First-principles data

rev-vdW-DF2//r²SCAN+rVV10 predicts that a single Cl atom on AlN(0001) whose outermost Al atoms carry OH (75%) and H2O (25%) (θ = 1.00 nm⁻²) (remark: not checked against measurements; the slab has an unscreened polarization field; the surface is metastable, as it has a lower form; a bond of the surface opens) has an energy of adsorption, negative when adsorption is favorable of -0.90 eV and an E_ad referenced to 0.5 Cl2 of 0.52 eV.